DFT results

Crystal & Space group & System & Method & V/N [Å^3/atom] \\
\hline
tetragonal In$_2$Zr$_3$Sr$_3$N$_2$ & P-4m2 & -1.2% biaxial strain in the (001) plane & PET-OMat-S (machine-learned potential) & 23 \\
cubic InAu$_2$Ag & F-43m & - & r2SCAN & 18 \\
orthorhombic Co$_5$RuTaNb & Pmm2 & at 5 GPa & PBEsol & 12 \\
Ga4Al3P7 & R3m & - & GFN1-xTB (tight binding) & 22 \\